Simulation summary

At the OFR2 level, MgCoNiIn (space group F-43m, No. 216) (remark: doubtful) shows a formation energy of -0.06 eV atom⁻¹.
According to DFT (LDA), perovskite barium stannate (remark: doubtful: it includes the strain energy of another functional's geometry) has a formation energy of -2.66 eV atom⁻¹.
According to DFT (r2SCAN), FeRuNi2Au4 (space group P4mm, No. 99) (1/1 superlattice) (remark: doubtful: the cells may be in different spin or electronic states, so their differences needn't come from the stated change) has a magnetic moment of 0.79 μ_B/atom.
At the r²SCAN+rVV10 level, Sn2SeS (space group Pm, No. 6) (1/1 superlattice) shows an electron band mass of 0.19 m_e.
According to SCAN+rVV10, BaSrO8 (space group P2/m, No. 10) (2/2 superlattice) has a calculated bandgap of 0.00 eV.
According to DFT-PBEsol, V6AlGa (space group P-4m2, No. 115) (2/2 superlattice) has an electronic DOS in a window of about ±0.4 eV centered on the Fermi energy of 1.453 states/eV per atom, a spin polarization near E_F of -2.91 % and a largest single-site spin moment (m_max) of 0.146 Bohr magnetons.
According to DFT-PBEsol, Mo2IrCo (space group I4/mmm, No. 139) has an electronic DOS in a window of about ±0.4 eV centered on the Fermi energy of 0.676 states/eV per atom, a VRH shear modulus G of 154.7 GPa, a Hill Young's modulus E_H of 397.9 GPa, a C11 of 420.5 GPa, a C12 of 278.7 GPa and a C13 of 221.2 GPa.
At the hybrid DFT (HSE06) level, BaMg2Sb2 (space group I4/mmm) shows an absorption edge at α = 10 μm⁻¹ of 2.173 eV, a reflectance (589 nm) of 37.34 %, a refractive index n (λ = 589 nm) of 4.111, a 589 nm extinction coefficient of 0.345, a refractive index n (λ = 193 nm) of 1.016 and a 193 nm extinction coefficient of 2.075.
At the r²SCAN+rVV10 level, a sheet of PbAt2 (two layers, turned 180°, At over a deeper At) shows a calculated minimum direct energy gap of 2.259 eV.
At the DFT (r2SCAN) level, FePtAuCu (space group I-4m2, No. 119) shows an electronic DOS in a window of about ±0.4 eV centered on the Fermi energy of 0.585 states/eV per atom, a spin polarization near E_F of -62.89 % and a largest single-site spin moment (m_max) of 3.385 Bohr magnetons.
At the hybrid DFT (HSE06) level, Ba2Mg4Au2ZnCd (space group P4mm) (1 + 1 superlattice) shows an electronic DOS in a window of about ±0.4 eV centered on the Fermi energy of 0.569 states/eV per atom.
At the BEEF-vdW level, Zr2Al3 (space group Fdd2) shows an average volume per atom of 18.7 Å^3/atom.
At the r²SCAN+SOC level, Sr2LiAgIn4Sn2 (space group Amm2) (1 + 1 superlattice) shows an electronic DOS in a window of about ±0.4 eV centered on the Fermi energy of 0.217 states/eV per atom.
According to DFT (r2SCAN), LiCuSiS3 (space group P1) (2 + 2 superlattice) has a hole effective mass (harmonic mean over directions) of 0.983 m_e.
According to DFT-PBEsol, Hf2CrCd (space group P4/mmm) has a C33 of 134.3 GPa, a C44 of 55.12 GPa, a frequency of the highest optical mode at Γ in the computed cell of 219.3 cm-1, a Hill-averaged Poisson ratio of 0.335, an isotropic aggregate V_P of 3.949 km s⁻¹ and a polycrystalline shear wave velocity of 1.966 km s⁻¹.
At the r²SCAN+D3(BJ) level, ZrTiS4 (space group P2/m, No. 10) shows a formation energy of -1.70 eV atom⁻¹.
According to DFT (LDA), an atomically thin sheet of Sb2S2Te (parallel bilayer, S-on-S stacking) has a VBM depth below vacuum of 5.99 eV.
According to PET-OMAD-S (machine-learned potential), Sr3Pb3N2Bi2 (space group P-6m2, No. 187) (1/1 superlattice) has a formation energy of -0.40 eV atom⁻¹.
At the PET-MAD-S 1.6 (machine-learned potential) level, ZnSnGePBi (space group P1, No. 1) shows an incompressibility of 50 GPa.
At the DFT (r2SCAN) level, ZnAsP (space group R3m, No. 160) (remark: doubtful: it includes the strain energy of another functional's geometry) shows a formation energy of 0.21 eV atom⁻¹.
At the DFT (r2SCAN) level, Cu2TlInSe4 (space group P2221, No. 17) (2/2 superlattice) shows a crystal density of 6.292 g/cm3, an average nearest-neighbor distance of 2.477 Å, an a-axis length of 5.855 Å, a unit-cell parameter b of 11.77 Å, a c-axis length of 5.840 Å and a mean nearest-neighbour (NN) distance of indium for a coordination number of 4 of 2.629 Å.
At the M11 level, Zn2Cd2SSeTe2 (space group P-4, No. 81) (2/2 superlattice) shows a calculated bandgap of 6.33 eV.
According to DFT-PBEsol, Al4Se3STe2 (space group Cm, No. 8) has an average volume per atom of 27.2 Å^3/atom.
According to DFT (r2SCAN), Pt2Rh2CuAl3 (space group Pmmm, No. 47) (3/3 superlattice) has an average volume per atom of 13.6 Å^3/atom.